PBEsol predicts that TmPd2Si2 in I4/mmm has a formation energy of -0.93 eV/atom.

PBEsol predicts that NiCu2Sn4 in C2/m has a lowest optical phonon at the zone centre (negative if imaginary) of 73.42 cm⁻¹.

r2SCAN+rVV10 predicts that Fe at the Si position in BaSi2 in P6/mmm (1 in 24) has a substitution energy of 0.00 eV.

LDA gives Pb at the Ga position (site 2 of 2) in alpha′-Ga2S3 in Cc (1 in 12) a theoretical widest gap near the Fermi level of 0.925 eV and a theoretical gap between filled and empty levels of 0.000 eV. Measurements on undoped Ga2S3 (Cc) find a band gap of 3.2 eV.

r2SCAN predicts that CaRhNiSi2 in I-4m2 has a density of states within about 0.2 eV of the Fermi level of 0.544 states/eV per atom.

r2SCAN+SOC predicts that MgSc4AgZn2 (11-20) in R-3m (11.9 Å film) has a density of states within about 0.2 eV of the Fermi level of 0.933 states/eV per atom.

PBEsol gives Pt2NiAg (110) in P4/mmm (7.7 Å film) a density of states within about 0.2 eV of the Fermi level of 1.292 states/eV per atom, a spin polarisation near the Fermi level of -52.28 % and a largest spin moment on one atom of 0.803 μB.

r2SCAN+D3(BJ) gives Sc2AgGa2 in P4/mbm a density of states within about 0.4 eV of the Fermi level of 0.579 states/eV per atom.

PBEsol predicts that Mn4GaC2As in P-6m2 (remark: without LO-TO splitting) has a highest zone-center phonon frequency of 635 cm-1.

rev-vdW-DF2 gives neutral antisite As on the Ga sublattice (site 1 of 4) in Ga2AlN2As in Pm (24-atom cell) a density of states within about 0.4 eV of the Fermi level of 0.080 states/eV per atom.

PET-OMat-S (machine-learned potential) predicts that Zr3Ni4Si2 in P-62m has a volume of 14.9 Å³/atom.

r2SCAN gives Te at the Bi position (site 2 of 2) in La6As2SbBi3 in P-1 (1 in 9) a density of states within about 0.4 eV of the Fermi level of 0.162 states/eV per atom.

HISS predicts that the (100) surface of Y2Sc2AlN5 in C2/m (14.1 Å film) has an ionization energy of 3.01 eV.

r2SCAN-L predicts that As substituting for S (site 6 of 6) in NbSnS3Se in P3m1 (1 in 18) has a density of states within about 0.4 eV of the Fermi level of 0.343 states/eV per atom.

PBEsol gives W at the Sc position in ScPd5Al4 in P4/mmm (1 in 4) a density of states within about 0.4 eV of the Fermi level of 0.481 states/eV per atom.

r2SCAN predicts that a slab cut parallel to the (10-10) plane of Ca2Pd4InSn (about 8 Å thick) has a work function of 3.46 eV.

r2SCAN gives a neutral Ga interstitial in SrAg2GaSn in Imm2 (25-atom cell, from the pure elements) a formation energy of 1.32 eV.

MS1 predicts that FeCo5Zn2 (100) in I4/mmm (9.8 Å film) has a net magnetic moment of 1.37 μB/atom.

r2SCAN gives Se at the Sb position in InGaPSb in P3m1 (1 in 9) (remark: doubtful) a substitution energy of -0.17 eV.

r2SCAN predicts that the (110) surface of RhPt4 in I4/m (4.4 Å film) has a mean distance to the nearest neighbour of 2.657 Å, a distance between the film's outermost nuclei of 3.143 Å and a shortest distance between two atoms of 2.638 Å.

LDA gives Mg at the In position in InGaSe3 in P21/m (1 in 8) (remark: doubtful: it includes the strain energy of another functional's geometry) a substitution energy of -0.78 eV.

r2SCAN gives BaFeCoP2 (100) in I-4m2 (5.6 Å film) (remark: doubtful) a work function of 3.51 eV.

r2SCAN gives Y5S6 in C2/m a volume of 22.9 Å³/atom.

r2SCAN+D3(BJ) gives neutral antisite Te on the S sublattice (site 2 of 4) in Mo4S4SeTe3 in Cm (24-atom cell) a largest shift of a host atom of 0.154 Å.

LDA predicts that NaPt3O4 in Pm-3n has a density of states within about 0.4 eV of the Fermi level of 0.270 states/eV per atom.

MACE-MPA-0 (machine-learned potential) gives Cl at the Se position (site 1 of 2) in Li2BaSiSSe3 in Cm (1 in 12) a substitution energy of -0.11 eV.

MS1 predicts that MoRu6 (100) in C2/m (8.4 Å film) has a work function of 4.34 eV.

HSE06 predicts that C at the S position in NiAs-type TiS (1 in 18) has a substitution energy of 2.44 eV.

PBEsol gives Heusler NbCo2Ga (110) (6.2 Å film) a work function of 4.48 eV.

r2SCAN gives Cu at the Pb position (7-fold site) in ordered PbS0.5Te0.5 in R3m (1 in 14) a lattice constant a of 4.273 Å, a lattice constant c of 24.02 Å, a mean distance from the doped site to its 7 nearest neighbours of 3.263 Å and a change in volume per atom of -1.427 %.

BEEF-vdW gives Sn at the P position (site 5 of 6) in InGa4BP6 in P3m1 (1 in 24) (remark: doubtful: it includes the strain energy of another functional's geometry) a substitution energy of 2.34 eV.

r2SCAN+rVV10 gives Mn substituting for Si (site 2 of 3) in Ge5Si3 in Pm (1 in 24) (remark: doubtful: the moment doesn't fit the electron count, so bands are partly filled on this k-mesh) a net spin moment of the cell of 3.5 μB and a largest spin moment on one atom of 3.795 μB.